compound, symmetry, theory, remark, N(E) within ~0.2 eV of EF [states/eV per atom]
Sr2CaInO, P4/mmm, hybrid DFT (HSE06), doubtful, 0.297